an isolated pair of neutral Pd and Hf atoms, lowest electronic state found, relative to the separate atoms
functional: scalar-relativistic PBE0
remark: not checked against measurements
interaction energy (0.35 Å apart): 10943.5 eV
interaction energy (0.4 Å apart): 7475.1 eV
interaction energy (0.45 Å apart): 5184.8 eV
interaction energy (0.5 Å apart): 3640.0 eV
interaction energy (0.6 Å apart): 1935.7 eV
interaction energy (0.7 Å apart): 1098.3 eV

neutral K atom interacting with a neutral Sr atom in vacuum, lowest-energy state found, with respect to the isolated atoms
functional: scalar-relativistic PBE0
remark: not checked against measurements
interaction energy (1.2 Å apart): 70.56 eV
interaction energy (1.3 Å apart): 50.23 eV
interaction energy (1.4 Å apart): 36.33 eV
interaction energy (1.5 Å apart): 26.55 eV
interaction energy (1.6 Å apart): 19.52 eV
interaction energy (1.8 Å apart): 10.89 eV

neutral Mg atom interacting with a neutral As atom in vacuum, lowest-energy state found, with respect to the isolated atoms
functional: scalar-relativistic Hartree-Fock
remark: not checked against measurements
interaction energy (0.5 Å apart): 803.3 eV
interaction energy (0.6 Å apart): 475.2 eV
interaction energy (0.7 Å apart): 279.9 eV
interaction energy (0.8 Å apart): 166.6 eV
interaction energy (0.9 Å apart): 103.4 eV
interaction energy (1 Å apart): 67.39 eV

an isolated pair of neutral H and Ag atoms, lowest electronic state found, relative to the separate atoms
functional: scalar-relativistic Hartree-Fock
remark: not checked against measurements
interaction energy (1.2 Å apart): 1.267 eV
interaction energy (1.3 Å apart): 0.117 eV